Task: estimate the r2SCAN result for RbOH·H2O (Cmc21).
Answer: formation enthalpy -1.29 eV atom⁻¹
In the lab, RbOH(H2O) (phase not stated) shows a formation enthalpy of -177.8 kcal/mol (298 K).